First-principles data

Calculations on O at the Σ7(321)[1̄11] symmetric tilt GB in bcc Mo (interstitial segregant, 1.08 atoms/nm² of boundary) with r2SCAN meta-GGA yield a nearest-neighbor O-Mo distance (shortest) of 2.06 angstrom, a Bader charge of the O solute of -1.23 e and a GB expansion along the plane normal, referenced to the clean GB of 0.06 angstrom.